compound; space group; theory; crystallographic density D_x [g/cc]; formation energy with respect to competing phases [meV per atom]; cohesive energy [eV per atom]
orthorhombic SnTi3O8; Cmmm; r²SCAN; 4.99; 35; 6.26